DFT results

At the ωB97M-V//r2SCAN+rVV10 level, the reaction Mo(CO)6 → MoC6O6(NH2)* (in which the surface's Si-N bond parts, with what it took from the surface in brackets) at a full inhibitor layer of CF3COOH (bound by CF3COOH + NH2* → C2O2F3* + NH3; 3.4 per nm²) on amorphous Si3N4 with 4.3 NH2 and 4.3 NH per 100 Å² of surface (in-plane cell area 1.16 nm²) (remark: not checked against measurements; its edge-sharing tetrahedra may be unusually reactive; one patch of a glass that a learned potential made; the slab has a lower form) shows an apparent barrier (transition state vs. separated reactants) of 1.76 eV, a transition-state energy relative to the adsorbed state of 2.46 eV, a ΔE_TS = E_TS(with inhibitor) − E_TS(without inhibitor), best site on each surface of 0.59 eV and a final-state energy with products adsorbed, relative to reactants at infinite separation of -0.04 eV.
According to r2SCAN+rVV10, the reaction AlMe3 → AlMe2* + Me* (AlMe3 = trimethylaluminium) at a full inhibitor layer of bis(dimethylamino)dimethylsilane (bound by SiMe2(NMe2)2 → SiC6H17N2* + ½ H2; 1.9 per nm²) on clean (0001) facet of Ru (in-plane cell area 1.57 nm²) (remark: not checked against measurements; from a constrained structure, not a true saddle; the inhibitors move aside, over an unknown barrier; the top may be a constrained point on the way into the layer) has an apparent barrier (transition state vs. separated reactants) of -0.27 eV.
At the r2SCAN+rVV10 level, the reaction O-H* + Ru(EtCp)(NC4H4) → O-Ru(EtCp)* + pyrrole (Ru(EtCp)(NC4H4) = (ethylcyclopentadienyl)(pyrrolyl)ruthenium) at a full inhibitor layer of bis(dimethylamino)dimethylsilane (bound by SiMe2(NMe2)2 + H* → SiC4H12N* + C2H7N; 0.7 per nm²) on methylated amorphous SiO2 with 2.8 Si-CH3/nm² and 1.4 OH/nm² (model of SiOCH) (in-plane cell area 1.45 nm²) (remark: not checked against measurements; from a constrained structure, not a true saddle; one patch of a glass that a learned potential made; the slab may have a lower form; the true top may be higher) shows an apparent barrier (transition state vs. separated reactants) of 0.52 eV, a transition-state energy relative to the adsorbed state of 1.22 eV and a ΔE_TS = E_TS(with inhibitor) − E_TS(without inhibitor), best site on each surface of 0.37 eV.
At the r2SCAN+rVV10 level, the reaction Mo(NtBu)2(NMe2)2 → Mo(NtBu)(NMe2)2* + NtBu* (Mo(NtBu)2(NMe2)2 = bis(tert-butylimido)bis(dimethylamido)molybdenum) at a full inhibitor layer of butanethiol (bound by BuSH → C4H9* + S* + ½ H2; 2.7 per nm²) on clean (110) facet of W (in-plane cell area 1.48 nm²) (remark: not checked against measurements; from a constrained structure, not a true saddle; the inhibitors move aside, over an unknown barrier) shows an apparent barrier (transition state vs. separated reactants) of 1.48 eV, a transition-state energy relative to the adsorbed state of 2.36 eV and a ΔE_TS = E_TS(with inhibitor) − E_TS(without inhibitor), best site on each surface of 6.65 eV.
At the HSE06-D3(BJ)//r2SCAN+rVV10 level, the reaction Mo(CO)6 → Mo(CO)5* + CO at a full inhibitor layer of methanesulfonic acid (bound by MeSO3H + OH* → CH3SO3* + H2O; 3.6 per nm²) on amorphous Al2O3 with 7.2 OH per 100 Å² of surface (in-plane cell area 1.11 nm²) (remark: not checked against measurements; an unconfirmed saddle; one patch of a glass that a learned potential made; the slab has a lower form) shows an apparent barrier (transition state vs. separated reactants) of 2.41 eV and a transition-state energy relative to the adsorbed state of 2.96 eV.
At the HSE06-D3(BJ)//r2SCAN+rVV10 level, the reaction [C5H13O2Si]* + Ru(EtCp)2 → EtCp* + [C5H13O2Si]Ru(EtCp)* (Ru(EtCp)2 = bis(ethylcyclopentadienyl)ruthenium) at a full inhibitor layer of trimethoxy(propyl)silane (bound by Si(nPr)(OMe)3 + H* → SiC5H13O2* + CH4O; 2.5 per nm²) on amorphous HfO2 with 6.7 OH per nm² (1.19 nm² cell) (remark: not checked against measurements; from a constrained structure, not a true saddle; one patch of a glass that a learned potential made) shows an apparent barrier (transition state vs. separated reactants) of 4.27 eV and a transition-state energy relative to the adsorbed state of 5.01 eV.
According to rev-vdW-DF2//r2SCAN+rVV10, the reaction Hf(OtBu)4 → C16H35HfO4* + H* (by C-H scission; Hf(OtBu)4 = tetrakis(tert-butoxo)hafnium) at a full inhibitor layer of acetylacetone (enol) (bound by Hacac → C5H7O2* + ½ H2; 2.7 per nm²) on clean (111) facet of Cu (in-plane cell area 1.48 nm²) (remark: not checked against measurements; the inhibitors move aside, over an unknown barrier) has an apparent barrier (transition state vs. separated reactants) of 1.06 eV, a transition-state energy relative to the adsorbed state of 1.58 eV, a ΔE_TS = E_TS(with inhibitor) − E_TS(without inhibitor), best site on each surface of 0.59 eV and a final-state energy with products adsorbed, relative to reactants at infinite separation of 0.24 eV.